## SiF3I adsorbed on the Si-terminated HfSi(210) surface (b < c < a)
r2SCAN+rVV10//rev-vdW-DF2 results
remark: the same calculation in rev-vdW-DF2 missed its lab check on binding energies
G_ads (harmonic), 10 Pa, 200 °C: 0.47 eV
G_ads (harmonic), 10 Pa, 300 °C: 0.71 eV
G_ads (harmonic), 10 Pa, 400 °C: 0.95 eV

## chd adsorbed on Mo/Si-terminated tetragonal MoSi2(110), chd: 1,3-cyclohexadiene
r2SCAN+rVV10//rev-vdW-DF2 results
remark: the same calculation in rev-vdW-DF2 missed its lab check on binding energies
G_ads (harmonic), 10 Pa, 200 °C: -0.68 eV
G_ads (harmonic), 10 Pa, 300 °C: -0.38 eV
G_ads (harmonic), 10 Pa, 400 °C: -0.09 eV

## CH3CHNCH3 adsorbed on the Al-terminated Ni2Al3(10-11) surface
r2SCAN+rVV10//rev-vdW-DF2 results
remark: the same calculation in rev-vdW-DF2 missed its lab check on binding energies
G_ads (harmonic), 10 Pa, 200 °C: -1.03 eV
G_ads (harmonic), 10 Pa, 300 °C: -0.74 eV
G_ads (harmonic), 10 Pa, 400 °C: -0.46 eV

## SiH3OC(CH3)(CHC(CH3)(O))(ads) on Ir(100)
rev-vdW-DF2 results
remark: this method missed its lab check on binding energies; a lower, chelated state may have been missed
G_ads (harmonic), 10 Pa, 200 °C: -0.60 eV
G_ads (harmonic), 10 Pa, 300 °C: -0.28 eV
G_ads (harmonic), 10 Pa, 400 °C: 0.03 eV

## SiCl3N(C(CH3)(NCH(CH3)2))(CH(CH3)2) adsorbed on Ni/Si-terminated NiSi(010) (axes b < a < c)
r2SCAN+rVV10//rev-vdW-DF2 results
remark: the same calculation in rev-vdW-DF2 missed its lab check on binding energies; a lower, chelated state may have been missed
G_ads (harmonic), 10 Pa, 200 °C: -0.09 eV
G_ads (harmonic), 10 Pa, 300 °C: 0.24 eV
G_ads (harmonic), 10 Pa, 400 °C: 0.56 eV

## Zr(N(CH3)2)3Cp adsorbed on Si-terminated ZrSi2(021) (axes c < a < b)
rev-vdW-DF2 results
remark: this method missed its lab check on binding energies
G_ads (harmonic), 10 Pa, 200 °C: 0.32 eV
G_ads (harmonic), 10 Pa, 300 °C: 0.66 eV
G_ads (harmonic), 10 Pa, 400 °C: 0.99 eV

## CH2CHCHCCH2 on Al/Cu-terminated η2-CuAl(001) (axis setting b < c < a)
RPBE//rev-vdW-DF2 results
remark: the same calculation in rev-vdW-DF2 missed its lab check on binding energies
G_ads (harmonic), 10 Pa, 200 °C: 0.08 eV
G_ads (harmonic), 10 Pa, 300 °C: 0.39 eV
G_ads (harmonic), 10 Pa, 400 °C: 0.69 eV

## CH3CH(CH3)CH3 adsorbed on the Al-terminated NiAl(100) surface
rev-vdW-DF2 results
remark: this method missed its lab check on binding energies
G_ads (harmonic), 10 Pa, 200 °C: 0.70 eV
G_ads (harmonic), 10 Pa, 300 °C: 0.91 eV
G_ads (harmonic), 10 Pa, 400 °C: 1.12 eV